Computed values

| Compound | Space group | System | Functional | Remark | Result |
|---|---|---|---|---|---|
| Si(001)-(2×1) surface terminated with hydrogen except at the reaction site | - | band of the Si-Si stretch of SiH3 bonded to Si (mixed with the motion of the slab's own bonds; one mode per cell) at the reacting site after the step Si2H6(g) → SiH3* + SiH3* (at the two atoms of one dimer (bare Si and bare Ge)), 2.4 nm² cell | GGA-PBEsol | the product may have lower forms | harm. freq. 450 cm-1 |
| manganese at a Σ7 (321)[-111] symmetrical tilt grain boundary in face-centered cubic iridium | - | substituting for Ir, 3.62 solute atoms per nm² | LDA + Landauer transport | the same calculation in r2SCAN missed its lab check on pure metals' clean boundaries; what a magnetic solute adds depends strongly on the functional; may not be converged | solute-induced increase in specific grain boundary resistance 0.1 fΩ m²; area-normalized resistance 0.814 fΩ m²; average probability of electron reflection 62.2 %; ballistic Landauer conductance per unit area 0.7642 ×10¹⁵ S/m² |
| otherwise clean 2×1-reconstructed Ge(001) with the first atom's dimer partner replaced by one C atom | - | reaction Cl* + H* → HCl(g) (recombinative desorption) at neighbouring atoms of two dimers in one row (Ge-Cl and Ge-H), 2.56 nm² cell | HSE06-D3(BJ)//r2SCAN+rVV10 | not checked against measurements | reaction energy ΔE_r to the isolated products 1.54 eV; ΔE(ads. products), pre-desorption reaction energy 1.41 eV; product desorption energy 0.13 eV |
| wurtzite GaN doped with 8.33% Gd on the cation sites | - | (0001) film at +1% biaxial strain, one quasi-random Ga44Gd4N48 cell, lowest unconstrained path found for polarization reversal in 48 formula units | r²SCAN | not checked against measurements | ferroelectric switching energy barrier 89.8 meV per formula unit |
| an isolated pair of neutral Be and Sb atoms | - | lowest electronic state found, relative to the separate atoms | scalar-relativistic Hartree-Fock | not checked against measurements | V(r = 1.5 Å) 8.029 eV; V(r = 1.6 Å) 5.376 eV; V(r = 1.8 Å) 2.183 eV; V(r = 2 Å) 0.338 eV; V(r = 2.2 Å) -0.418 eV |
| OH-terminated amorphous TiO2 (4.1 OH nm⁻²) | - | reaction C4H12NOSi* + H* → C4H13NOSi at a full inhibitor layer of bis(dimethylamino)dimethylsilane (bound by SiMe2(NMe2)2 + H* → SiC4H12N* + C2H7N; 2.0 per nm²), 1.46 nm² cell | HSE06-D3(BJ)//r2SCAN+rVV10 | r2SCAN+rVV10 missed its lab check on layers' densities and losses; one patch of a glass that a learned potential made | reaction energy with products adsorbed 0.06 eV; energy of reaction to the separated products 1.62 eV; by-product desorption energy 1.56 eV |
| defective α-AlF3(01-12) surface with one AlF3 added as an ad-unit | - | reaction Al* + 3 F* + 3 Sn(acac)2(g) → Al(acac)3(g) + 3 SnF(acac)(g) at the added Al atom (originally bonded to 5 F), 1.92 nm² cell | rev-vdW-DF2//r2SCAN+rVV10 | r2SCAN+rVV10 missed its lab check on which materials etch | overall reaction energy per removed atom 1.16 eV |
| ligand-elimination step CuI* + H* → Cu* + HI* on Cu(111) | - | - | RPBE//rev-vdW-DF2 | this method puts whole depositions too far uphill | reaction energy for separately adsorbed reactants and products 1.48 eV |
| Mo(C2H5)Cl3* fragmentation step giving MoCl3* + C2H5* on an Mo(110) slab | - | - | optB88-vdW//rev-vdW-DF2 | this method puts whole depositions too far uphill; a bond is so stretched that an adsorbate may be little more than its pieces | reaction energy for separately adsorbed reactants and products 0.28 eV |
| 4H-silicon carbide | P63mc, #186 | Ta at an interstitial site, net spin 1 μB at charge +4 and 0 μB at charge +3 | DD-r2SCAN | the same atoms are lower as another defect; an unsure charge correction; such values missed their lab check | Franck–Condon energy E_FC in final charge state +4, from the ground-state geometry of initial charge state +3 0.44 eV; Huang–Rhys factor S for relaxation in charge state +4 from the geometry of charge state +3 17; effective phonon frequency ħΩ for charge state +4 in the +4/+3 configuration coordinate diagram 22 meV; Franck–Condon energy E_FC in final charge state +3, from the ground-state geometry of initial charge state +4 0.50 eV; Huang–Rhys factor S for relaxation in charge state +3 from the geometry of charge state +4 18; effective phonon frequency ħΩ for charge state +3 in the +4/+3 configuration coordinate diagram 24 meV |
| clean Rh(111) surface | - | surface Rh atom (bonded to H and 9 Rh, and to Si of the adsorbate; 0.1 Å above the adsorbate-free surface's top heavy atom; one of 3 alike) beside the adsorbed product of the step SiH3* → SiH2* + H* (earlier: SiH4 dissociates at its bond to H), coverage 1.01 per nm² | r2SCAN on r2SCAN+rVV10 geometries | two H had left the Si atom beforehand, which the equation doesn't show; the product may have lower forms | ground-state partial charge on Rh from Bader analysis -0.30 e; q_Bader(Rh) with the core hole (hole charge included) -0.34 e |
| amorphous InGaZnO4 of low density (5.24 g/cm³) | - | O atom (bonded to 1 In, 2 Ga and 1 Zn at 1.87 to 2.42 Å), defect-free, quenched sample 2 | HSE06 on r2SCAN geometries | such values missed their lab check; a learned potential made the glass | ¹⁷O C_Q 3.20 MHz |
| OH-terminated amorphous HfO2 (6.7 OH nm⁻²) | - | reaction [C4H9S]* + HfI4 → I* + [C4H9S]HfI3 at a full inhibitor layer of butanethiol (bound by BuSH + OH* → C4H9S* + H2O; 3.3 per nm²), 1.19 nm² cell, gas at 10 Pa | transition-state theory on rev-vdW-DF2//r2SCAN+rVV10 | not checked against measurements; in the adsorbed product the ligand only bridges to the surface; one patch of a glass that a learned potential made; with estimated vibrations | Arrhenius activation energy for desorption of the gaseous product at 250 °C 0.79 eV; common logarithm of k_des in s⁻¹ for the volatile product at 250 °C 13.0 |
| clean Ru(0001) surface | - | reaction HfCl4 → HfCl3* + Cl* at a full inhibitor layer of butylamine (bound by BuNH2 → C4H10N* + ½ H2; 2.5 per nm²), 1.57 nm² cell, gas at 10 Pa | transition-state theory on r2SCAN+rVV10 | not checked against measurements; the inhibitors move aside, over an unknown barrier; with estimated vibrations | log10 k_r (reverse reaction, k_r in s⁻¹) at 250 °C 8.6; lg of the reactive collision probability at the surface at 250 °C 0.0 |
| OH-terminated amorphous SiO2 (4.1 OH nm⁻²) | - | (2,4-dimethylpentadienyl)(ethylcyclopentadienyl)ruthenium adsorbed on a full inhibitor layer of acetic acid (bound by AcOH + OH* → C2H3O2* + H2O; 3.4 per nm²), 1.45 nm² cell | ωB97M-V//r2SCAN+rVV10 | not checked against measurements; crowded by its periodic images; one patch of a glass that a learned potential made; the slab has a lower form | adsorption energy of the intact molecule, negative when bound -0.87 eV |
| cluster of 4 Cu atoms on the clean β-Si3N4(0001) surface | - | lowest form found, unreacted with the surface | r2SCAN+rVV10 | this method missed its lab check; the surface is metastable, as it has a lower form | binding energy per atom relative to isolated adatoms (positive = bound) 0.18 eV; detachment energy of one atom to an isolated adatom 0.44 eV; energy per atom above the bulk-metal reference 0.28 eV; binding energy per atom relative to free atoms (positive = bound) 3.85 eV; E_frag (2 + 2 atoms, fragments adsorbed) 0.56 eV |
| the gas-phase ion-pair formation e⁻ + AlMe2(OtBu) → AlMe(OtBu)⁺ + CH3⁻ + e⁻ | - | - | ωB97M-V//ωB97X-D3(BJ) | not checked against measurements | E_th (thermochemical, 0 K) 9.64 eV |
| dissociative ionization of gaseous HfHCl3 into HfCl3 + H⁺ + 2 e⁻ by electron impact | - | - | PBE0-D3(BJ)//ωB97X-D3(BJ) | not checked against measurements | E_th (thermochemical, 0 K) 16.77 eV |
| first reaction intermediate formed when HCl breaks the Ge-O bond of GeCl2(OH)-OGeH3 (a model cluster for GeO2) in water | - | 3 further explicit waters, etchant at 1 mol/L, its parts already together, associative path; at this point: adduct | ωB97M-V/SMD//B3LYP-D4 | - | Ge–O(leaving group) Wiberg bond index 0.72; IAO atomic charge at the Ge centre 1.33 e; IAO charge on the leaving O -0.89 e |
| the gas-phase abstraction TaBr5 + H → TaBr4 + HBr | - | - | transition-state theory with Eckart tunneling on ωB97M-V//ωB97X-D3(BJ) | not checked against measurements; strong spin-orbit coupling is left out | log10 k_HPL at 100 °C (k in cm³/molecule/s) -12.2; log10 k_HPL at 200 °C (k in cm³/molecule/s) -11.7; log10 k_HPL at 300 °C (k in cm³/molecule/s) -11.4; log10 k_HPL at 400 °C (k in cm³/molecule/s) -11.1 |
| isolated neutral P–Zr atom pair | - | lowest electronic state found, head-on collision, by centre-of-mass energy | scalar-relativistic ωB97M-V | not checked against measurements | distance of closest approach at 1 eV 1.716 Å; distance of closest approach at 3 eV 1.654 Å; distance of closest approach at 10 eV 1.508 Å; distance of closest approach at 30 eV 1.296 Å; distance of closest approach at 100 eV 1.029 Å; distance of closest approach at 300 eV 0.771 Å |
| free-standing Hf0.5Zr0.5O2 slab (parent phase: polar orthorhombic Pca21, orientation: (001), cation layers: 6) | - | polar axis c, Hf and Zr in alternate planes, at -1.5% biaxial strain, bare, faces named by its polarization as cut | r2SCAN+rVV10 | not checked against measurements; the film left that phase as it relaxed, and what it became depends on the search | excess stress per surface in the direction of the 4.96 Å cell edge (positive values tensile) 1.87 N/m; excess stress per surface transverse to the 4.96 Å cell edge (positive values tensile) 6.19 N/m; magnitude of the shear component of the excess stress per face along the 4.96 Å axis 5.37 N/m |
| amorphous Ga2O3 | - | Ga atom (neighbours O at 1.87, 1.90, 1.92, 1.93 and 2.25 Å; nearest metal Ga at 3.01 Å; 3.04 Å from the defect) at interstitial H (charge 0; as H on metal; nearest metals Ga at 1.8 Å, Ga at 2.5 Å, Ga at 2.5 Å, Ga at 2.8 Å and Ga at 3.0 Å) | HSE06 on r2SCAN geometries | a learned potential made the glass; this form is never the stable one in HSE06 | s-orbital spin population in the atom's PAW sphere -0.001 electrons; l = 1 projected spin population in the atom's PAW augmentation sphere -0.001 electrons; d-projected spin population within the atomic PAW sphere 0.000 electrons |
| 8-formula-unit anatase TiO2 supercell with 7 Ge substituted for Ti | - | one quasi-random cell, stress-free, space group P-42m, the ideal anatase cell's axes a ≤ b | r2SCAN+rVV10 | not checked against measurements | unit-cell edge length a 3.708 Å; lattice parameter b 3.708 Å; cell parameter along the c axis 9.132 Å; volume per formula unit 31.39 Å3 |
| isolated neutral Tc–Ir atom pair | - | lowest electronic state found, spin-unrestricted | scalar-relativistic r2SCAN | - | net number of unpaired spins at a separation of 0.4 Å 2; net number of unpaired spins at a separation of 0.45 Å 2; net number of unpaired spins at a separation of 0.5 Å 4; net number of unpaired spins at a separation of 0.6 Å 6; net number of unpaired spins at a separation of 0.7 Å 6; net number of unpaired spins at a separation of 0.8 Å 4 |
| amorphous In-Ga oxide (In:Ga = 1:1) | - | O atom (bonded to 2 In and 1 Ga; 1.73 Å from the defect) at interstitial H (charge +1; as a hydroxyl; nearest metals In at 2.7 Å, Ga at 2.7 Å, In at 2.7 Å, Ga at 2.8 Å and In at 2.9 Å) | r²SCAN | such values missed their lab check; a learned potential made the glass; includes a lasting rearrangement of the glass | ¹⁷O C_Q 4.46 MHz; EFG asymmetry parameter η 0.63 |
| Te at the Σ9 (221)[1-10] symmetric tilt grain boundary in fcc Ag | - | one solute atom per 0.76 nm² | r²SCAN | not checked against measurements | E_seg^FS (substitutional site in bulk Ag → as-cleaved surface site, negative = bound) -1.63 eV |
| a free-standing (100) film of 6 cation layers cut from antipolar orthorhombic (Pbca) ZrO2 | - | indexed on a 10.1 × 5.3 × 5.1 Å cell, with 1 × (O replaced by NH) on each face per 27 Å² cell | r2SCAN+rVV10 | not checked against measurements | E_surf (mean of both faces, relative to the crystal and free NH3 and H2O at 0 K) 2.9 J/m²; energy measured from bulk monoclinic (P21/c) and reservoirs of free NH3 and H2O at 0 K 820.7 meV per cation; bulk energy of the parent phase with respect to monoclinic P21/c bulk 21.0 meV per cation; E_sub per O replaced by NH (referenced to the clean slab, NH3 consumed, H2O formed, negative if favored) 1.260 eV |
| N on O's site in amorphous Ga-Zn oxide (Ga:Zn = 1:5) | - | charge 0, with N bonded to Zn at 1.86 Å, Zn at 1.88 Å, Zn at 1.96 Å | r²SCAN | a learned potential made the glass | net Bader charge of that nitrogen atom -1.13 e |
| C-doped monoclinic HfO2 (P21/c) with 12.5% of cation sites substituted | - | stress-free, one quasi-random Hf28C4O64 cell | r²SCAN | not checked against measurements | short lattice constant of the pseudocubic cell 5.116 Å; middle pseudocubic lattice parameter 5.145 Å; pseudocubic long-axis length 5.352 Å |
| an adlayer of Me-amd on Al/Rh-terminated RhAl(110) | - | 1.77 nm² cell, Me-amd: N,N'-dimethylacetamidinate | rev-vdW-DF2 | not checked against measurements | average formation energy per adsorbate at a coverage of 4.0 nm⁻², relative to gas-phase CH4, NH3 and H2 3.65 eV |
| bare CoSi2(111) slab whose topmost trilayer is Si–Co–Si | - | Cl atom (in Cl3Ta; bonded to Ta) of reacted TaCl5 (split into Cl3Ta (on Co and Si), Cl (on Si) and Cl (on Co and Si)), coverage 0.91 per nm² | r2SCAN ΔSCF on r2SCAN+rVV10 geometries | not checked against measurements; other products may be lower | Cl 2p3/2 core-electron binding energy (CEBE) shift, with the work function of the surface without adsorbate added, vs. the mean CEBE of the inequivalent Cl atoms attached to Ta in an isolated TaCl5 molecule -2.69 eV; initial-state part of the Cl 2p3/2 shift (relative to Cl bonded to Ta in gaseous TaCl5, the mean over its unlike such atoms, after adding the adsorbate-free surface's work function) -0.64 eV; final-state (screening) part of the Cl 2p3/2 shift (relative to Cl bonded to Ta in gaseous TaCl5, the mean over its unlike such atoms, after adding the adsorbate-free surface's work function) -2.05 eV |